Computed values

Within rev-vdW-DF2, trigonal B$_{5}$GaN$_{3}$P$_{3}$ (P3m1) (P = 1.5 GPa) is found to have a computed E$_{g}$ of 0.0 eV.